Calculated properties

compound; symmetry; case; functional; largest shift of a host atom [Å]
BAl₃P₂As₂; P3m1, #156; neutral interstitial O atom, 32-atom supercell; r2SCAN; 0.477